Relaxed structures from a DFT study of Al substituting for W at the coincidence interface of tetragonal WSi2(110) with Ta-terminated WC-type TaN(0001)

They can include metastable forms and reference structures, such as a clean host or a free molecule. Learned potentials proposed many of the starting structures, and made any amorphous part.

A slab (AlN27Si48Ta36W23), relaxed in r2SCAN with the first 30 atoms held:
135
Lattice="9.0291 0 0 4.4596 7.8509 0 0 0 35.37" pbc="T T F"
N 3.087 0.066 13.647
N 4.555 2.67 13.633
N 7.56 2.696 13.634
N 5.983 5.327 13.565
N 9.033 5.284 13.633
N 0.057 0.073 13.676
N 6.062 0.069 13.683
N 1.55 2.692 13.656
N 3.017 5.288 13.671
Ta 4.52 4.399 15.024
Ta 7.423 4.5 14.988
Ta 6.052 7.072 15.049
Ta 6.108 1.781 15.085
Ta 9.1 1.89 15.107
Ta 10.508 4.349 15.133
Ta 9.045 6.99 15.101
Ta 3.102 1.817 15.178
Ta 12.052 7.009 15.187
Si 5.632 5.585 17.247
Si 7.836 1.638 17.416
Si 10.167 2.918 17.395
Si 5.564 3.06 17.352
Si 10.132 5.704 17.4
Si 7.736 6.951 17.38
W 1.064 0.369 17.514
W 5.571 0.404 17.495
W 7.966 4.25 17.503
W 3.317 4.338 17.486
Si 3.318 1.665 17.698
Si 12.384 6.914 17.69
Al 9.048 3.547 4.511
Ta 9.068 1.742 6.502
Ta 3.07 1.802 6.502
Ta 6.04 1.803 6.499
Ta 4.532 4.442 6.508
Ta 7.481 4.467 6.493
Ta 10.613 4.465 6.499
Ta 6.01 7.044 6.509
Ta 12.048 7.042 6.515
Ta 9.031 7.075 6.501
N 9.043 5.317 7.95
N 0.047 0.05 7.977
N 3.064 0.072 7.967
N 6.065 0.071 7.97
N 1.547 2.679 7.956
N 4.545 2.68 7.966
N 7.544 2.677 7.95
N 3.036 5.314 7.976
N 6.015 5.314 7.968
Ta 7.546 4.428 9.344
Ta 3.045 1.813 9.365
Ta 6.056 1.812 9.361
Ta 9.066 1.817 9.359
Ta 4.53 4.428 9.359
Ta 10.548 4.428 9.358
Ta 6.021 7.05 9.362
Ta 9.03 7.047 9.363
Ta 12.035 7.048 9.376
N 0.042 0.071 10.806
N 3.063 0.075 10.802
N 6.071 0.066 10.808
N 1.538 2.683 10.807
N 4.541 2.678 10.798
N 7.558 2.682 10.79
N 3.014 5.308 10.804
N 6.03 5.304 10.78
N 9.045 5.301 10.791
Ta 3.053 1.81 12.245
Ta 6.063 1.812 12.227
Ta 9.066 1.811 12.239
Ta 4.524 4.433 12.206
Ta 7.535 4.431 12.196
Ta 10.55 4.431 12.24
Ta 9.032 7.042 12.232
Ta 6.014 7.054 12.214
Ta 12.038 7.048 12.257
Si 6.732 1.041 19.736
W 4.485 2.36 19.749
Si 2.208 3.66 19.735
Si 6.738 3.658 19.701
Si 4.466 4.963 19.726
Si 8.976 4.957 19.727
W 6.712 6.263 19.73
Si 8.948 7.578 19.741
Si 2.203 1.022 19.799
W 8.994 2.334 19.754
W 11.207 6.27 19.761
Si 4.457 7.582 19.799
W 1.109 0.37 22.024
W 5.616 0.384 22.016
Si 3.364 1.7 22.023
Si 7.874 1.7 22.017
Si 5.6 2.998 22.025
Si 10.101 2.995 22.019
W 3.335 4.309 22.013
W 7.844 4.314 22.005
Si 5.594 5.614 22.017
Si 10.099 5.616 22.032
Si 7.821 6.912 22.012
Si 12.331 6.918 22.028
Si 2.221 1.039 24.291
Si 6.747 1.038 24.314
W 4.477 2.345 24.278
W 8.991 2.343 24.258
Si 2.205 3.65 24.314
Si 6.735 3.649 24.285
Si 8.969 4.95 24.286
Si 4.447 4.954 24.287
W 6.706 6.269 24.298
W 11.219 6.268 24.281
Si 4.439 7.586 24.293
Si 8.964 7.583 24.288
W 1.098 0.391 26.533
W 5.639 0.393 26.548
W 3.313 4.294 26.548
W 7.854 4.296 26.532
Si 3.362 1.693 26.563
Si 7.912 1.716 26.645
Si 5.592 2.994 26.562
Si 10.069 2.971 26.646
Si 5.585 5.617 26.582
Si 10.103 5.62 26.562
Si 7.827 6.921 26.582
Si 12.336 6.916 26.564
W 4.478 2.344 28.702
W 6.705 6.27 28.704
W 11.219 6.267 28.702
Si 2.228 0.988 28.794
Si 6.709 1.013 28.848
Si 2.245 3.67 28.848
Si 6.725 3.701 28.794
Si 8.929 4.984 28.795
Si 4.48 7.554 28.795
Si 4.412 4.934 28.887
Si 9 7.604 28.887

A slab (AlN27Si48Ta36W23), relaxed in r2SCAN with the first 30 atoms held:
135
Lattice="9.0291 0 0 4.4596 7.8509 0 0 0 35.37" pbc="T T F"
N 3.087 0.066 13.647
N 4.555 2.67 13.633
N 7.56 2.696 13.634
N 5.983 5.327 13.565
N 9.033 5.284 13.633
N 0.057 0.073 13.676
N 6.062 0.069 13.683
N 1.55 2.692 13.656
N 3.017 5.288 13.671
Ta 4.52 4.399 15.024
Ta 7.423 4.5 14.988
Ta 6.052 7.072 15.049
Ta 6.108 1.781 15.085
Ta 9.1 1.89 15.107
Ta 10.508 4.349 15.133
Ta 9.045 6.99 15.101
Ta 3.102 1.817 15.178
Ta 12.052 7.009 15.187
Si 5.632 5.585 17.247
Si 7.836 1.638 17.416
Si 10.167 2.918 17.395
Si 5.564 3.06 17.352
Si 10.132 5.704 17.4
Si 7.736 6.951 17.38
W 1.064 0.369 17.514
W 5.571 0.404 17.495
W 7.966 4.25 17.503
W 3.317 4.338 17.486
Si 3.318 1.665 17.698
Si 12.384 6.914 17.69
Ta 3.048 1.815 6.507
Ta 6.058 1.813 6.505
Ta 9.068 1.814 6.508
Ta 4.533 4.432 6.502
Ta 7.545 4.431 6.5
Ta 10.555 4.432 6.508
Ta 9.032 7.049 6.506
Ta 12.04 7.049 6.509
Ta 6.021 7.05 6.503
N 0.047 0.07 7.974
N 3.06 0.07 7.971
N 6.07 0.068 7.974
N 1.536 2.686 7.975
N 4.545 2.684 7.97
N 7.556 2.684 7.97
N 3.02 5.305 7.973
N 6.031 5.304 7.964
N 9.044 5.304 7.97
Ta 7.543 4.43 9.348
Ta 3.046 1.813 9.363
Ta 6.056 1.812 9.359
Ta 9.066 1.813 9.363
Ta 4.53 4.43 9.351
Ta 10.552 4.43 9.363
Ta 6.019 7.049 9.354
Ta 9.03 7.048 9.361
Ta 12.037 7.048 9.368
N 0.042 0.069 10.807
N 3.061 0.074 10.802
N 6.072 0.066 10.808
N 1.539 2.683 10.812
N 4.541 2.679 10.798
N 7.557 2.681 10.795
N 3.016 5.309 10.805
N 6.028 5.305 10.781
N 9.045 5.303 10.796
Ta 3.053 1.81 12.245
Ta 6.063 1.812 12.227
Ta 9.066 1.811 12.241
Ta 4.524 4.433 12.204
Ta 7.535 4.431 12.198
Ta 10.55 4.431 12.242
Ta 9.032 7.042 12.232
Ta 6.014 7.054 12.212
Ta 12.038 7.048 12.255
Si 6.73 1.041 19.733
Si 2.21 3.662 19.733
Si 6.738 3.659 19.7
Si 4.468 4.964 19.723
Si 8.975 4.959 19.727
W 6.713 6.264 19.739
Si 8.947 7.578 19.738
Si 2.203 1.022 19.798
W 8.994 2.334 19.758
W 4.484 2.361 19.753
W 11.208 6.27 19.765
Si 4.457 7.582 19.799
W 1.106 0.376 22.035
W 5.613 0.384 22.017
Si 3.365 1.7 22.025
Si 7.871 1.7 22.004
Si 5.6 3.001 22.027
Si 10.104 2.998 22.006
W 3.338 4.312 22.013
W 7.847 4.312 22.016
Si 5.596 5.617 22.016
Si 10.098 5.619 22.034
Si 7.819 6.913 22.01
Si 12.332 6.918 22.03
Si 2.225 1.034 24.299
Si 6.732 1.032 24.278
W 4.477 2.347 24.287
W 8.991 2.345 24.266
Si 2.22 3.661 24.278
Si 6.731 3.659 24.294
Si 4.451 4.958 24.293
Si 8.964 4.959 24.295
W 6.706 6.271 24.306
W 11.219 6.27 24.289
Si 4.444 7.581 24.302
Si 8.961 7.584 24.293
W 5.637 0.394 26.537
Si 7.868 1.692 26.501
Si 10.114 2.999 26.5
W 3.315 4.297 26.537
W 1.092 0.405 26.569
Si 3.364 1.693 26.587
Si 5.589 2.999 26.585
W 7.861 4.287 26.569
Si 5.584 5.618 26.579
Si 10.102 5.626 26.586
Si 7.828 6.924 26.579
Si 12.338 6.916 26.587
W 4.477 2.346 28.718
Al 8.991 2.345 28.746
W 6.706 6.271 28.698
W 11.22 6.271 28.718
Si 2.292 0.933 28.901
Si 6.667 0.993 28.872
Si 2.286 3.698 28.873
Si 6.661 3.759 28.9
Si 4.423 4.942 28.882
Si 8.913 5.069 28.901
Si 4.5 7.473 28.901
Si 8.99 7.6 28.882
